Simulation summary

the (010) AsNb3P3Ta surface in Cm (6.7 Å thick layer) was studied in DFT-PBE, where its density of states within about 0.2 eV of the Fermi level equals 0.607 states/eV per atom.
Within PBEsol+D3, the (11-20) CdO4Zn3 surface in P3m1 (6.7 Å thick layer) is found to have an electron affinity of 4.5 eV.